DFT results

At the PBEsol level, an NbOI2-type monolayer of NbOI2 (at -2% strain along the halogen-bridged axis with the other axis held, in a form with the cell's two metals shifted opposite ways, on the polar form's lattice) (remark: not checked against measurements) shows an energy relative to the polar form of 0.37 meV per 8-atom cell.